Calculated properties

| crystal | case | theory | remark | result |
|---|---|---|---|---|
| hydrogenated silicon-rich silicon nitride (SRN, a-SiN:H, H atomic fraction 13%) represented by Si52N56H16 | reaction Si-H + H2O → Si-OH + H2 of one molecule with one Si-H bond, averaged over 3 representative bonds | PBE0-D3(BJ) on r2SCAN+rVV10 geometries | the same calculation in r2SCAN+rVV10 missed its lab check on reaction energies; the glass is a bond-switching model | reaction energy (relative to the gas-phase molecule and pristine glass, by-product in the gas phase, negative if exothermic) -0.96 eV |
| hydroxylated m-ZrO2(-111) slab carrying 4.5 bridging OH per nm² | reaction O-H* + Ru(dmpd)2 → O-Ru(dmpd)* + Hdmpd (Ru(dmpd)2 = bis(2,4-dimethylpentadienyl)ruthenium), 1.33 nm² supercell, gas pressure 10 Pa | transition-state theory on HSE06-D3(BJ)//r2SCAN+rVV10 | r2SCAN+rVV10 missed its lab check on sticking probabilities | activation energy for reaction out of the adsorbed state from the Arrhenius equation at 250 °C 1.53 eV; base-10 logarithm of the unimolecular rate constant from the adsorbed state in s⁻¹ at 250 °C -2.5; common logarithm of the rate coefficient for the reverse process (per second) at 250 °C 4.7; log10 of the reactive sticking probability at 250 °C -8.5 |